First-principles data

When orthorhombic potassium fluoborate is calculated with GW (G0W0@r2SCAN), the calculated minimum vertical gap between the valence and conduction bands is 13.83 eV, the QP weight at the VBM is 0.84 and the Z_CBM is 0.92.
When Tl₃Bi₂NpTe₆ (space group C2/m) is calculated with HSE06 hybrid DFT, the calculated minimum vertical gap between the valence and conduction bands is 1.18 eV.
We ran HSE06 hybrid DFT on Ac₂NiRhO₆ (space group P2₁/c) and found that its calculated minimum vertical gap between the valence and conduction bands is 1.67 eV.
We ran HSE06 hybrid DFT on ordered AmZr₀.₅Ti₀.₅O₃ (space group I4/m) and found that its calculated minimum vertical gap between the valence and conduction bands is 0.59 eV.
We ran HSE06 hybrid DFT on EuAl₂Te₄ (space group P4/nbm) and found that its calculated minimum vertical gap between the valence and conduction bands is 1.96 eV.
We ran HSE06 hybrid DFT on Co₃OF₅ (space group Pmn2₁) and found that its calculated minimum vertical gap between the valence and conduction bands is 2.68 eV.
When Ag4SF (space group P-1) is calculated with HSE06 hybrid DFT, the calculated minimum vertical gap between the valence and conduction bands is 1.14 eV and the calculated band gap including spin-orbit coupling is 0.46 eV.
When silver chromium disulfide (AgCrS₂) (space group R-3m) is calculated with HSE06 hybrid DFT, the calculated minimum vertical gap between the valence and conduction bands is 2.52 eV.
We ran HSE06 hybrid DFT on CaFeTi(PO₄)₃ (space group R3c) and found that its calculated minimum vertical gap between the valence and conduction bands is 4.02 eV.
We ran HSE06 hybrid DFT on BaAsN (space group P-6m2) and found that its calculated minimum vertical gap between the valence and conduction bands is 0.81 eV, its calculated band gap including spin-orbit coupling is 0.33 eV and its calculated min. direct gap (incl. SOC) is 0.72 eV.
We ran HSE06 hybrid DFT on K₄SnSb₂F₁₄ (space group P-1) and found that its calculated minimum vertical gap between the valence and conduction bands is 5.73 eV, its calculated band gap including spin-orbit coupling is 5.72 eV and its calculated min. direct gap (incl. SOC) is 5.72 eV.
When BaPo(BO₃)₂ (space group R-3) is calculated with r2SCAN meta-GGA, the calculated minimum vertical gap between the valence and conduction bands is 3.94 eV and the calculated band gap including spin-orbit coupling is 3.10 eV.